formula, symmetry, system, functional, remark, result
Mg4Rh8Al3Si, Pm-3m, -, OFR2, doubtful, DOS within ~0.4 eV of E_F 0.264 states/eV per atom
Ti3Co3RuAl, "C2221, orthorhombic", +2.25% shear strain between [100] and [010], GGA-PBEsol, -, DOS within ~0.4 eV of E_F 0.787 states/eV per atom; spin polarization near the Fermi level 20.59 %; highest spin moment of any atom 0.708 μ_B; energy relative to the unstrained structure 1.911 meV atom⁻¹; shearing stress 2.111 GPa
SrCaSe4, "Cmmm, orthorhombic", -, BEEF-vdW, -, DOS within ~0.4 eV of E_F 0.353 states/eV per atom
Ni2AgPb, "Fm-3m, cubic", -, WC, -, DOS within ~0.4 eV of E_F 0.639 states/eV per atom
WRu6Ti5, "Cmmm, orthorhombic", -, r²SCAN+D3(BJ), -, DOS within ~0.4 eV of E_F 0.644 states/eV per atom
TiCr2NbO8, "C222, orthorhombic", at 6 GPa, r²SCAN, -, DOS within ~0.4 eV of E_F 0.178 states/eV per atom; spin polarization near the Fermi level 100 %; highest spin moment of any atom 2.460 μ_B
TaCo, Pmma, -, HSE, -, DOS within ~0.4 eV of E_F 0.660 states/eV per atom
Nb2AlW12, I4/m, +1.5% shear strain between [110] and [001], r²SCAN+SOC, -, DOS within ~0.4 eV of E_F 0.511 states/eV per atom
Hf6PtSn, "P-3, trigonal", +1.5% biaxial strain in the (0001) plane, GGA-PBEsol, -, DOS within ~0.4 eV of E_F 0.840 states/eV per atom; energy relative to the unstrained structure 5.960 meV atom⁻¹; half-trace of the in-plane stress tensor (compression negative) 3.207 GPa
SiSbTe3, "Cm, monoclinic", Cm order with 33% unlike pairs, vdW-DF-cx, -, DOS within ~0.4 eV of E_F 0.413 states/eV per atom
Fe2TeS6, "P42/mnm, tetragonal", at 15 GPa, AM05, -, DOS within ~0.4 eV of E_F 0.660 states/eV per atom; spin polarization near the Fermi level -10.69 %; highest spin moment of any atom 0.995 μ_B
Co3Ni3GeSi5, "Pmm2, orthorhombic", -1.5% biaxial strain in the (001) plane, TASK, -, DOS within ~0.4 eV of E_F 0.290 states/eV per atom; spin polarization near the Fermi level -24.04 %; highest spin moment of any atom 0.605 μ_B
FePdB2, "Imma, orthorhombic", no spin, r²SCAN, -, DOS within ~0.4 eV of E_F 0.587 states/eV per atom
WTi2IrO8, "Cmm2, orthorhombic", -0.75% uniaxial strain along [001], LDA, -, DOS within ~0.4 eV of E_F 0.222 states/eV per atom
HfTaTeSSe2, "C2/m, monoclinic", -, rev-vdW-DF2, -, DOS within ~0.4 eV of E_F 0.408 states/eV per atom
Fe2Ni12AlGa, "I4/mmm, tetragonal", -, MS-B86bl, -, DOS within ~0.4 eV of E_F 0.565 states/eV per atom; spin polarization near the Fermi level -41.79 %; highest spin moment of any atom 3.048 μ_B